Calculated properties

With SCAN, we obtain for Ti₂IrPtSi₄ (titanium iridium platinum silicide) in Pm ((100)-plane biaxial strain: +1.5%) a density of states within about 0.2 eV of the Fermi level of 0.469 states/eV per atom, an energy relative to the unstrained cell of 5.359 meV/atom and a mean in-plane stress, positive in tension of 4.150 GPa. With LAK, we obtain for NbMn₂Al intermetallic in Fm3̄m (using the NbRu₂Al cell parameters) a density of states within about 0.2 eV of the Fermi level of 0.622 states/eV per atom, a mean Fermi velocity of 3.897 10⁵ m/s, a spin polarisation near the Fermi level of 1.07 % and a largest spin moment on one atom of 3.473 μB. With AM05, we obtain for Pb₂Si₃CGe₄ in R3m (P = 4.5 GPa) a density of states within about 0.2 eV of the Fermi level of 0.242 states/eV per atom. Calculations on Ti₂Sn intermetallic in P6₃/mmc ((0001)-plane biaxial strain: +0.5%) with GGA-PBE (remark: doubtful) yield a density of states within about 0.2 eV of the Fermi level of 0.607 states/eV per atom.